Relaxed structures from a DFT study of the gas-phase protolysis MoCl2F3 + HF → MoClF4 + HCl

They can include metastable forms and fragments. Learned potentials proposed many of the starting structures.

The reactants' complex (2 Cl, 4 F, 1 H and 1 Mo atoms, doublet), relaxed in ωB97X-D3(BJ):
8
pbc="F F F"
Mo -0.208 0.201 -0.446
Cl 2.064 0.383 0.001
Cl -0.106 1.262 -2.373
F 0.038 -1.536 -0.876
F -0.527 1.501 0.767
F -2.048 -0.068 -0.578
F -0.07 -0.918 1.675
H 0.856 -0.825 1.83
